DFT results

| Formula | System | Theory | Remark | Result |
|---|---|---|---|---|
| initially bare W(110), after adsorbing 3.5 S per nm² | reaction S(g) → S(surface), 0.85 nm² cell | r2SCAN+rVV10 | this method missed its lab check | mean reaction energy (from zero up to this coverage) -6.63 eV |
| Pd(111) surface carrying 5.1 adsorbed oxygen atoms per nm², with no termination before adsorption | reaction 1/2 O2(g) → O(surface), A = 0.79 nm² per surface cell | r2SCAN+rVV10 | this method missed its lab check; a rebuilt layer, which a real surface needn't reach; its electronic state is in doubt; r2SCAN+rVV10's magnetism here may be an artefact | mean reaction energy (from zero up to this coverage) -1.32 eV; mean reaction energy (from 3.8 per nm² up to this coverage) -1.12 eV |
| initially bare Au(111), after adsorbing 13.7 F per nm² | reaction 1/2 F2(g) → F(surface), 0.87 nm² cell | rev-vdW-DF2//r2SCAN+rVV10 | r2SCAN+rVV10 missed its lab check; a rebuilt layer, which a real surface needn't reach | mean reaction energy (from zero up to this coverage) -1.57 eV; mean reaction energy (from 10.3 per nm² up to this coverage) -1.49 eV |
| fluorinated TiO2(anatase)(101), 5.2 terminal / 5.2 bridging F per nm², with 2.6 O per nm² replaced by 2 F each | reaction O(surface) + F2(g) → 2 F(surface) + 1/2 O2(g), A = 1.16 nm² per surface cell | RPBE//r2SCAN+rVV10 | not checked against measurements; a rebuilt layer, which a real surface needn't reach | mean reaction energy (from zero up to this coverage) -3.75 eV |
| initially bare Rh(100), after adsorbing 0.9 N per nm² | reaction 1/2 N2(g) → N(surface), 1.15 nm² cell | r2SCAN+rVV10 | this method missed its lab check; its electronic state is in doubt | mean reaction energy (from zero up to this coverage) -0.71 eV |
| HBr/GaN(10-10) (4.1 molecules nm⁻² adsorbed on the clean surface) | reaction HBr(g) → HBr(surface, split or whole), A = 0.99 nm² per surface cell | HSE06//r2SCAN+rVV10 | not checked against measurements | mean reaction energy (from zero up to this coverage) -3.12 eV; mean reaction energy (from 3.0 per nm² up to this coverage) -3.15 eV |
| Ag(100) surface carrying 9.0 adsorbed fluorine atoms per nm², with no termination before adsorption | reaction HF(g) → F(surface) + 1/2 H2(g), A = 1.33 nm² per surface cell | rev-vdW-DF2//r2SCAN+rVV10 | r2SCAN+rVV10 missed its lab check | mean reaction energy (from zero up to this coverage) 0.27 eV |
| initially bare Si(111), with adatoms and rest atoms (2×2), after adsorbing 5.2 Cl per nm² | reaction Cl(g) → Cl(surface), 1.53 nm² cell | r2SCAN+rVV10 | this method missed its lab check on metals; a rebuilt layer, which a real surface needn't reach | mean reaction energy (from zero up to this coverage) -4.06 eV |
| H-capped 4H-SiC(000-1) with 12.2 H per nm² swapped for F (one H on every top C before exchange) | reaction H(surface) + 1/2 F2(g) → F(surface) + 1/2 H2(g), A = 0.98 nm² per surface cell | HSE06//r2SCAN+rVV10 | r2SCAN+rVV10 missed its lab check on metals; a rebuilt layer, which a real surface needn't reach; on the hexagonally stacked one of this polytype's two terraces | mean reaction energy (from zero up to this coverage) -2.74 eV |
| SrO-terminated (001) surface of tetragonal SrTiO3, bare before adsorbing 2.5 HCl per nm² | reaction HCl(g) → HCl(surface, split or whole), A = 1.21 nm² per surface cell | HSE06//r2SCAN+rVV10 | not checked against measurements | mean reaction energy (from zero up to this coverage) -2.31 eV; mean reaction energy (from 0.8 per nm² up to this coverage) -2.18 eV |
| Ru(10-10) surface carrying 1.1 adsorbed nitrogen atoms per nm², with no termination before adsorption | reaction 1/2 N2(g) → N(surface), A = 0.92 nm² per surface cell | RPBE//r2SCAN+rVV10 | r2SCAN+rVV10 missed its lab check; r2SCAN+rVV10's magnetism here may be an artefact | mean reaction energy (from zero up to this coverage) -0.29 eV |
| O/H-Ge(110) (one H atop every surface Ge, 26.5 O per nm²) | reaction H2O(g) → O(surface) + H2(g), A = 1.36 nm² per surface cell | rev-vdW-DF2//r2SCAN+rVV10 | r2SCAN+rVV10 missed its lab check on metals; a rebuilt layer, which a real surface needn't reach | mean reaction energy (from zero up to this coverage) -0.09 eV |
| reconstructed fluorinated monoclinic HfO2(-111) surface bearing F, after adsorption of 3.1 HF/nm² | reaction HF(g) → HF(surface, split or whole), A = 1.31 nm² per surface cell | RPBE//r2SCAN+rVV10 | not checked against measurements; a rebuilt layer, which a real surface needn't reach | mean reaction energy (from zero up to this coverage) -0.94 eV; mean reaction energy (from 1.5 per nm² up to this coverage) -0.88 eV |
| originally bare ZrN(100) in which 7.2 N per nm² were replaced by 2 O apiece | reaction N(surface) + 2 H2O(g) → 2 O(surface) + NH3(g) + 1/2 H2(g), A = 0.84 nm² per surface cell | rev-vdW-DF2//r2SCAN+rVV10 | not checked against measurements; a rebuilt layer, which a real surface needn't reach | mean reaction energy (from zero up to this coverage) -2.72 eV; mean reaction energy (from 4.8 per nm² up to this coverage) -3.74 eV |
| Br/InP(110) with 4.1 Br atoms nm⁻² adsorbed on the originally clean surface | reaction Br(g) → Br(surface), A = 1.47 nm² per surface cell | rev-vdW-DF2//r2SCAN+rVV10 | r2SCAN+rVV10 missed its lab check on metals; a rebuilt layer, which a real surface needn't reach | mean reaction energy (from zero up to this coverage) -2.88 eV |
| originally bare rutile-type GeO2(110) slab with 5.6 O nm⁻² removed and 2 Cl added in place of each | reaction O(surface) + 2 HCl(g) → 2 Cl(surface) + H2O(g), A = 1.07 nm² per surface cell | r2SCAN+rVV10 | not checked against measurements; a rebuilt layer, which a real surface needn't reach; sensitive to the slab's thickness | mean reaction energy (from zero up to this coverage) -0.56 eV; mean reaction energy (from 3.7 per nm² up to this coverage) -0.06 eV |
| Co(0001) surface carrying 14.3 adsorbed chlorine atoms per nm², with no termination before adsorption | reaction 1/2 Cl2(g) → Cl(surface), A = 0.63 nm² per surface cell | r2SCAN+rVV10 | this method missed its lab check; a rebuilt layer, which a real surface needn't reach | mean reaction energy (from zero up to this coverage) -1.88 eV; mean reaction energy (from 9.5 per nm² up to this coverage) -1.05 eV |
| Ir(111) surface carrying 11.8 adsorbed hydrogen atoms per nm², with no termination before adsorption | reaction 1/2 H2(g) → H(surface), A = 0.76 nm² per surface cell | r2SCAN+rVV10 | this method missed its lab check | mean reaction energy (from zero up to this coverage) -0.57 eV; mean reaction energy (from 7.9 per nm² up to this coverage) -0.58 eV |
| initially clean α-MoO3(010) surface after adsorption of 5.4 HCl molecules per nm² | reaction HCl(g) → HCl(surface, split or whole), A = 1.29 nm² per surface cell | r2SCAN+rVV10 | not checked against measurements; a rebuilt layer, which a real surface needn't reach; the slab may be too thin | mean reaction energy (from zero up to this coverage) -0.34 eV; mean reaction energy (from 3.1 per nm² up to this coverage) -0.33 eV |
| fluorinated wurtzite-phase ZnO(10-10) in a rearranged configuration with surface fluorine, at an adsorbed HF loading of 1.5/nm² | reaction HF(g) → HF(surface, split or whole), A = 1.34 nm² per surface cell | r2SCAN+rVV10 | not checked against measurements; a rebuilt layer, which a real surface needn't reach | mean reaction energy (from zero up to this coverage) -0.93 eV; mean reaction energy (from 0.7 per nm² up to this coverage) -0.96 eV |
| α-quartz SiO2(10-10) with 7.6 vicinal silanols per nm², after adsorbing 4.6 HCl per nm² | reaction HCl(g) → HCl(surface, split or whole), 1.31 nm² cell | r2SCAN+rVV10 | not checked against measurements | mean reaction energy (from zero up to this coverage) -0.45 eV; mean reaction energy (from 3.1 per nm² up to this coverage) -0.43 eV |
| initially bare diamond(100), with symmetric dimers (2×1), after adsorbing 19.8 Cl per nm² | reaction HCl(g) → Cl(surface) + 1/2 H2(g), 1.01 nm² cell | r2SCAN+rVV10 | this method missed its lab check on metals; a rebuilt layer, which a real surface needn't reach; r2SCAN+rVV10's magnetism here may be an artefact | mean reaction energy (from zero up to this coverage) 0.17 eV |
| Nb(110) surface carrying 19.6 adsorbed nitrogen atoms per nm², with no termination before adsorption | reaction 1/2 N2(g) → N(surface), A = 0.92 nm² per surface cell | r2SCAN+rVV10 | this method missed its lab check | mean reaction energy (from zero up to this coverage) -2.69 eV; mean reaction energy (from 13.0 per nm² up to this coverage) -2.32 eV |
| reorganized form of the bare monoclinic ZrO2 (001) facet after HBr adsorption to a coverage of 8.4 nm⁻² | reaction HBr(g) → HBr(surface, split or whole), A = 1.07 nm² per surface cell | HSE06//r2SCAN+rVV10 | not checked against measurements; a rebuilt layer, which a real surface needn't reach | mean reaction energy (from zero up to this coverage) -1.10 eV; mean reaction energy (from 5.6 per nm² up to this coverage) -0.72 eV |
| initially bare CoSi2(111), ending in a Si-Co-Si trilayer, after adsorbing 8.2 I per nm² | reaction I(g) → I(surface), 1.10 nm² cell | rev-vdW-DF2//r2SCAN+rVV10 | not checked against measurements | mean reaction energy (from zero up to this coverage) -2.31 eV |
| initially clean amorphous InGaZnO4 with 12.0 O atoms per nm² replaced by S | reaction O(surface) + H2S(g) → S(surface) + H2O(g), A = 1.16 nm² per surface cell | HSE06//r2SCAN+rVV10 | not checked against measurements; a rebuilt layer, which a real surface needn't reach; one patch of a glass that a learned potential made; the slab may be too thin | mean reaction energy (from 7.7 per nm² up to this coverage) -0.49 eV |
| Cl/GaAs(110) with 13.3 Cl atoms nm⁻² adsorbed on the originally clean surface | reaction 1/2 Cl2(g) → Cl(surface), A = 1.35 nm² per surface cell | r2SCAN+rVV10 | this method missed its lab check on metals; a rebuilt layer, which a real surface needn't reach | mean reaction energy (from zero up to this coverage) -1.66 eV; mean reaction energy (from 11.8 per nm² up to this coverage) -1.46 eV |
| H-adsorbed β-Si3N4(0001) (rearranged, initially bare, 2.7 atoms/nm²) | reaction 1/2 H2(g) → H(surface), A = 1.50 nm² per surface cell | rev-vdW-DF2//r2SCAN+rVV10 | not checked against measurements; its edge-sharing tetrahedra may be unusually reactive | mean reaction energy (from zero up to this coverage) -1.33 eV |
| initially clean monoclinic WO3(001) with 5.5 O per nm² each replaced by 2 Cl | reaction O(surface) + Cl2(g) → 2 Cl(surface) + 1/2 O2(g), A = 1.08 nm² per surface cell | rev-vdW-DF2//r2SCAN+rVV10 | not checked against measurements; a rebuilt layer, which a real surface needn't reach | mean reaction energy (from zero up to this coverage) 0.63 eV |
| Si0.5Ge0.5(100) p(2×2) buckled-dimer surface with 9.8 O atoms nm⁻² adsorbed on the initially clean surface | reaction O(g) → O(surface), A = 1.23 nm² per surface cell | HSE06//r2SCAN+rVV10 | r2SCAN+rVV10 missed its lab check on metals; a rebuilt layer, which a real surface needn't reach; one random arrangement of the alloy | mean reaction energy (from zero up to this coverage) -6.72 eV |
| Cu(100) surface carrying 1.0 adsorbed sulfur atoms per nm², with no termination before adsorption | reaction H2S(g) → S(surface) + H2(g), A = 1.01 nm² per surface cell | rev-vdW-DF2//r2SCAN+rVV10 | r2SCAN+rVV10 missed its lab check | mean reaction energy (from zero up to this coverage) -1.70 eV |
| initially bare rutile SnO2(110), after replacing 3.1 O per nm² by S | reaction O(surface) + 1/2 S2(g) → S(surface) + 1/2 O2(g), A = 1.29 nm² per surface cell | rev-vdW-DF2//r2SCAN+rVV10 | not checked against measurements; sensitive to the slab's thickness | mean reaction energy (from zero up to this coverage) 1.07 eV |